| Crystal | Symmetry | Theory | Result | observed |
|---|---|---|---|---|
| Ni2ZrSb | P63/mmc | DFT (PBE) | net magnetic moment 0.00 μB per atom | - |
| α-cristobalite silicon dioxide | - | DFT (PBE) | density 2.17 g/cm³; energy above competing phases 3 meV/atom; cohesive energy 6.38 eV/atom | density 2.3 g/cm³ (cristobalite, tetragonal), cohesive energy 6.4 eV per atom (α-cristobalite) |
| CeRhCu | Pnma | DFT (r2SCAN) | formation energy -0.51 eV per atom | - |
| PbLu2O4 | Pnma | DFT (r2SCAN) | volume 14.3 Å³ per atom | - |